Computed values

TaVO₄ in Pnc2; HSE06; net spin moment: 0.33 μB/atom
TiNbHf₂O₈ in P4̄m2; PBEsol; net spin moment: 0.00 μB/atom
Sn₂FeK₂O₆ in C222₁; PBE+U; net spin moment: 0.36 μB/atom
MgVPCl in P4/mmm; revPBE; net spin moment: 0.00 μB/atom
Al₃PtCoRh in P4mm; PBEsol; net spin moment: 0.10 μB/atom
perovskite MnRbF₃ in Pm3̄m; AM05; net spin moment: 0.00 μB/atom
TiCrCN in Cm, +3.6% shear deformation between [001] and [010]; PBEsol; net spin moment: 0.00 μB/atom
TbCuIn in P-62m, -2.25% biaxial strain in the (0001) plane; r2SCAN; net spin moment: 2.16 μB/atom
VMnTl₂F₇ in Imma; r2SCAN; net spin moment: 0.64 μB/atom
Mn₂CrZn₂O₈ in Pmn2₁; PBE+U; net spin moment: 0.61 μB/atom
V2PBr in Amm2, at 10 GPa; LDA; net spin moment: 0.00 μB/atom
Sb₂Ni₂Al₂O₉ in Pbam; r2SCAN; net spin moment: 0.22 μB/atom